DFT-PBEsol gives wurtzite AlAs (+2% uniaxial strain along [0001]) a static dielectric constant ε0 of 11.7. As measured, unstrained AlAs (zincblende, F-43m) has a static permittivity of 10.1 (298 K).

DFT-PBEsol predicts that rhombohedral ordered Sc₀.₅In₀.₅N [R-3m, no. 166] has a calculated energy band gap of 1.81 eV.

DFT-HSE06 gives In3Ga2Bi5 [P4/mmm] (remark: doubtful: it includes the strain energy of another functional's geometry) an E_f of 0.09 eV/atom.

SevenNet-0 (machine-learned potential) gives monoclinic In₃GaPAs₃ [Cm, no. 8] (+1% biaxial strain in the (001) plane) a V/N of 27.5 Å^3/atom.

DFT-PBEsol predicts that hexagonal AuRhS₂ [P6₃/mmc, no. 194] has a bulk modulus B of 118 GPa.

DFT-HSE06 predicts that monoclinic Li₄Ba₂SrCaP₄ [C2/m, no. 12] (+1.5% uniaxial strain along [100]) has a V/N of 23.0 Å^3/atom.

MACE-MPA-0 (machine-learned potential) gives rhombohedral CaY₃Al₈ [R3m, no. 160] a bulk modulus B of 69 GPa.

DFT-PBEsol predicts that rhombohedral Cu₂NbVO₆ [R3, no. 146] (-1.5% uniaxial strain along [0001]) (remark: doubtful) has a directional harmonic mean hole mass ⟨1/mh*⟩⁻¹ of 2.614 m₀.

DFT-r2SCAN predicts that Cs4CdZnGe2 [C2/m] (+3% biaxial strain in the (001) plane) has an a of 8.408 Å, a lattice constant b of 12.04 Å, a lattice parameter c of 6.555 Å, a theoretical density of 4.279 g/cm^3, an average nearest-neighbor distance of 3.183 Å and a shortest Ge–X distance (X in the first shell) of 2.425 Å.

MS1 predicts that tetragonal ScRhIn₅ [P4/mmm, no. 123] has a DOS near EF (about ±0.2 eV) of 0.298 states/eV per atom.

GFN1-xTB (tight binding) predicts that NiCo3Si8 [Cmmm] has a V/N of 13.9 Å^3/atom.

DFT-HSE06 gives tetragonal Sc₅PdGe₄ [P4/mmm, no. 123] an E_f of -0.71 eV/atom.

DFT (LDA) predicts that tetragonal ZnHf₄In₅ [P4/mmm, no. 123] (remark: doubtful: it includes the strain energy of another functional's geometry) has an E_f of -0.12 eV/atom.

DFT-HSE06 predicts that tetragonal NaLi₂MoO₄ [I-4, no. 82] has a magnetic moment of 0.12 Bohr magnetons per atom.

HSEsol gives AgSnTlS3 [Cmcm] a calculated energy band gap of 0.91 eV.

DFT-r2SCAN predicts that CrBO4 [I-4] has an E_f of -2.03 eV/atom.

r2SCANh gives trigonal MoSbF₆ [P-3, no. 147] (remark: not the ground state; doubtful: the cells may be in different spin or electronic states, so their differences needn't come from the stated change) a calculated energy band gap of 2.61 eV.

DFT (LDA) gives rutile SnO₂ [P4₂/mnm, no. 136] (-0.75% biaxial strain in the (100) plane) an electron effective mass m* of 0.20 m₀. When unstrained SnO2 (P42/mnm) is measured, the electron mass is 0.3 m_e (density-of-states).

MACE-MPA-0+D3(BJ) (machine-learned potential) gives monoclinic NaH₃NBr [P2₁, no. 4] a Voigt–Reuss–Hill shear modulus of 6.37 GPa, an aggregate Young's modulus Y (VRH) of 17.10 GPa, an isotropic Poisson ratio (VRH) of 0.342, a polycrystalline P-wave velocity of 3.547 km s⁻¹, a polycrystalline transverse sound velocity of 1.740 km s⁻¹ and a Debye temperature from elastic wave velocities of 232.0 K.

DFT-PBEsol gives rhombohedral Sc₃Ag₃VTe₈ [R-3m, no. 166] (at 6 GPa) a magnetic moment of 0.11 Bohr magnetons per atom.

DFT (LDA) predicts that trigonal Co₆NiTa₂Sn₂ [P3m1, no. 156] (remark: doubtful: it includes the strain energy of another functional's geometry) has an E_f of -0.07 eV/atom.

DFT-HSE06 gives orthorhombic Mg₄La₂PtAg [Amm2, no. 38] a bulk modulus B of 54 GPa.

HSE06+D3(BJ) predicts that triclinic C₄₆H₅₄Si₂ [P-1, no. 2] (at 2 GPa) has a calculated energy band gap of 1.62 eV.

PBEsol+DMFT gives cubic ordered Hf₀.₅Zr₀.₅Fe₂ [F-43m, no. 216] a largest screened d-shell local moment in the paramagnetic phase of 0.984 μB, a largest instantaneous d-electron local moment of 2.049 μB and a quasiparticle mass renormalization of 2.231.